- LiGe (I41/a, No. 88): DFT-r2SCAN shear modulus 27.8 GPa, Young's modulus 69.0 GPa, Poisson ratio 0.24, density 3.87 g/cm³, hydrostatic bulk modulus 44.7 GPa, universal anisotropy index 0.41 [expt.: density = 3.75 g/cm³]
- ditungsten nitride (P63/mmc, No. 194): DFT-r2SCAN shear modulus 141 GPa, Young's modulus 376 GPa, Poisson ratio 0.33, density 17.4 g/cm³, hydrostatic bulk modulus 374 GPa, universal anisotropy index 0.50 [expt.: W2N (cubic, Fm-3m): density = 17.8 g/cm³ (298 K); W2N (fcc, Fm-3m): Young's modulus = 295 GPa (film, 298 K, nanoindentation)]